Calculated properties

B₇PAs₂Sb₄ [R3m, no. 160] | PET-OMAD-S (machine-learned potential) | polycrystalline shear modulus in the Voigt-Reuss-Hill approximation 82.27 GPa | polycrystalline Young's modulus (Hill) 199.4 GPa | C11 231.2 GPa | C12 60.48 GPa | C13 47.46 GPa | C33 266.2 GPa
InCd₂SrGe [I4mm, no. 107] | PET-OMAD-S (machine-learned potential) | polycrystalline shear modulus in the Voigt-Reuss-Hill approximation 23.87 GPa | polycrystalline Young's modulus (Hill) 61.36 GPa | C11 75.47 GPa | C12 27.45 GPa | C13 34.79 GPa | C33 86.52 GPa
RuNiAu5Al [Pmm2] | SevenNet-l3i5 (machine-learned potential) | polycrystalline shear modulus in the Voigt-Reuss-Hill approximation 18.95 GPa | polycrystalline Young's modulus (Hill) 54.63 GPa | νH 0.441 | longitudinal wave velocity of the polycrystalline aggregate 3.476 km/s | polycrystalline transverse sound velocity 1.126 km/s | elastic-constant Debye temperature TD 150.6 K
MgCd₅SSe₅ [P3m1, no. 156] | PET-MAD-S 1.6 (machine-learned potential) | polycrystalline shear modulus in the Voigt-Reuss-Hill approximation 16.63 GPa | polycrystalline Young's modulus (Hill) 44.91 GPa | C11 73.05 GPa | C12 39.45 GPa | C13 35.95 GPa | C33 80.05 GPa
Y₅CSe₄ [I4/m, no. 87] | SevenNet-0 (machine-learned potential) | polycrystalline shear modulus in the Voigt-Reuss-Hill approximation 37.41 GPa | polycrystalline Young's modulus (Hill) 95.87 GPa | νH 0.281 | longitudinal wave velocity of the polycrystalline aggregate 4.672 km/s | polycrystalline transverse sound velocity 2.578 km/s | elastic-constant Debye temperature TD 301.7 K
Bi₂Zr₃YLa₄Sb₂ [C2, no. 5] | PET-OMat-S (machine-learned potential) | polycrystalline shear modulus in the Voigt-Reuss-Hill approximation 28.75 GPa | polycrystalline Young's modulus (Hill) 74.85 GPa | νH 0.302 | longitudinal wave velocity of the polycrystalline aggregate 3.701 km/s | polycrystalline transverse sound velocity 1.972 km/s | elastic-constant Debye temperature TD 212.1 K
PdZn4 [Immm], on the lattice of PdCu4 | PET-OMAD-S (machine-learned potential) | polycrystalline shear modulus in the Voigt-Reuss-Hill approximation 52.37 GPa | polycrystalline Young's modulus (Hill) 145.9 GPa | νH 0.393 | longitudinal wave velocity of the polycrystalline aggregate 5.407 km/s | polycrystalline transverse sound velocity 2.271 km/s | elastic-constant Debye temperature TD 333.7 K
CaK₂H₄ [I4/mmm, no. 139] | DFT (LDA) | polycrystalline shear modulus in the Voigt-Reuss-Hill approximation 16.25 GPa | polycrystalline Young's modulus (Hill) 39.64 GPa | C11 53.12 GPa | C12 7.38 GPa | C13 10.64 GPa
Sn₃VS₆Se₂ [C2, no. 5] | SevenNet-l3i5 (machine-learned potential) | polycrystalline shear modulus in the Voigt-Reuss-Hill approximation 16.67 GPa | polycrystalline Young's modulus (Hill) 42.90 GPa | νH 0.286 | longitudinal wave velocity of the polycrystalline aggregate 3.595 km/s | polycrystalline transverse sound velocity 1.967 km/s | elastic-constant Debye temperature TD 225.4 K
Sc₂TlRbS₄ [P6̄m2, no. 187] | DFT-PBEsol | polycrystalline shear modulus in the Voigt-Reuss-Hill approximation 32.02 GPa | polycrystalline Young's modulus (Hill) 80.37 GPa | C11 95.00 GPa | C12 32.63 GPa | C13 32.27 GPa
Zn₇S₂Te₅ [R3m, no. 160] | MACE-MPA-0 (machine-learned potential) | polycrystalline shear modulus in the Voigt-Reuss-Hill approximation 20.63 GPa | polycrystalline Young's modulus (Hill) 53.84 GPa | C11 77.39 GPa | C12 32.87 GPa | C13 24.95 GPa | C33 94.63 GPa
SnAg₄Te₄ [I4̄2m, no. 121] | PET-OMat-S (machine-learned potential) | polycrystalline shear modulus in the Voigt-Reuss-Hill approximation 6.80 GPa | polycrystalline Young's modulus (Hill) 19.07 GPa | C11 35.44 GPa | C12 25.17 GPa | C13 32.96 GPa | C33 54.62 GPa
PbCaSeS [P4mm, no. 99] | SevenNet-0 (machine-learned potential) | polycrystalline shear modulus in the Voigt-Reuss-Hill approximation 24.24 GPa | polycrystalline Young's modulus (Hill) 62.51 GPa | C11 80.32 GPa | C12 46.44 GPa | C13 21.77 GPa | C33 104.8 GPa
Os₂NpSi₂ [I4/mmm, no. 139] | MACE-MPA-0 (machine-learned potential) | polycrystalline shear modulus in the Voigt-Reuss-Hill approximation 69.89 GPa | polycrystalline Young's modulus (Hill) 183.9 GPa | C11 248.2 GPa | C12 140.1 GPa | C13 123.3 GPa | C33 228.1 GPa
Cu8Al [I4/mmm] | GFN1-xTB (tight binding) | polycrystalline shear modulus in the Voigt-Reuss-Hill approximation 10.55 GPa | polycrystalline Young's modulus (Hill) 29.88 GPa | C11 68.70 GPa | C12 52.66 GPa | C13 54.62 GPa | C33 71.02 GPa
Ag₃PSe₄ [Pmn2₁, no. 31] | PET-MAD-S 1.6 (machine-learned potential) | polycrystalline shear modulus in the Voigt-Reuss-Hill approximation 13.09 GPa | polycrystalline Young's modulus (Hill) 35.50 GPa | νH 0.355 | longitudinal wave velocity of the polycrystalline aggregate 3.194 km/s | polycrystalline transverse sound velocity 1.513 km/s | elastic-constant Debye temperature TD 174.9 K
CsGaCdCl6 [P312] | DFT (LDA) | polycrystalline shear modulus in the Voigt-Reuss-Hill approximation 7.16 GPa | polycrystalline Young's modulus (Hill) 19.83 GPa | C11 40.81 GPa | C12 25.98 GPa | C13 22.68 GPa
In₄V [Im3̄m, no. 229] | MACE-MPA-0 (machine-learned potential) | polycrystalline shear modulus in the Voigt-Reuss-Hill approximation 31.19 GPa | polycrystalline Young's modulus (Hill) 78.37 GPa | C11 91.57 GPa | C12 34.59 GPa | C44 33.14 GPa | νH 0.256
AlV₇N₂ [Fm3̄m, no. 225] | BEEF-vdW | polycrystalline shear modulus in the Voigt-Reuss-Hill approximation 76.73 GPa | polycrystalline Young's modulus (Hill) 205.7 GPa | C11 335.1 GPa | C12 154.3 GPa | C44 68.77 GPa | νH 0.340
rock-salt CsH [Fm-3m] | r2SCAN+rVV10 | polycrystalline shear modulus in the Voigt-Reuss-Hill approximation 6.85 GPa | polycrystalline Young's modulus (Hill) 16.94 GPa | C11 28.77 GPa | C12 1.69 GPa | C44 4.18 GPa
Ca2In [P-62m] | PET-OMAD-S (machine-learned potential) | polycrystalline shear modulus in the Voigt-Reuss-Hill approximation 14.76 GPa | polycrystalline Young's modulus (Hill) 37.77 GPa | C11 51.74 GPa | C12 18.45 GPa | C13 22.91 GPa | C33 31.03 GPa
LaCoPb [P4/nmm] | DFT-r2SCAN (remark: doubtful) | polycrystalline shear modulus in the Voigt-Reuss-Hill approximation 30.88 GPa | polycrystalline Young's modulus (Hill) 78.38 GPa | C11 116.1 GPa | C12 36.34 GPa | C13 26.62 GPa | C33 100.7 GPa
C₁₄H₂₄Pb₂ [C2/m, no. 12] | PET-MAD-S 1.6+D3(BJ) (machine-learned potential) | polycrystalline shear modulus in the Voigt-Reuss-Hill approximation 3.98 GPa | polycrystalline Young's modulus (Hill) 10.46 GPa | νH 0.314
BiPbPO₆ [P312, no. 149], on the lattice of BaBiPO6 | DFT-r2SCAN | polycrystalline shear modulus in the Voigt-Reuss-Hill approximation 31.16 GPa | polycrystalline Young's modulus (Hill) 82.91 GPa | C11 188.0 GPa | C12 115.1 GPa | C13 28.31 GPa